Computed values

Q: What does optB88-vdW//rev-vdW-DF2 give for the reaction IrO(MeCp)* → IrO* + (MeCp)* on Ir(100) (remark: the same calculation in rev-vdW-DF2 missed its lab check; an adsorbate's ring lies on the surface, and has nearly left its metal)?
A: The activation energy (E_a) relative to the adsorbed reactant state is 0.25 eV.

Q: What does optB88-vdW//rev-vdW-DF2 give for the reaction RuCp2* → Ru(Cp)* + (Cp)* on Al-terminated RuAl(100) precovered with 22.3 Ru per nm² (1.61 nm² surface supercell) (remark: the same calculation in rev-vdW-DF2 missed its lab check on clean surfaces' barriers; an adsorbate's ring lies on the surface, and has nearly left its metal; it may split as it lands; the program warned about an electronic state; the search may have missed a lower arrangement of the layer)?
A: The activation energy (E_a) relative to the adsorbed reactant state is 0.05 eV.